Computed values

Q: What does GFN1-xTB (tight binding) give for monoclinic GeSi7 (Cm, No. 8) (at 2 GPa) (remark: without LO-TO splitting)?
A: The top optical phonon is 461 cm-1.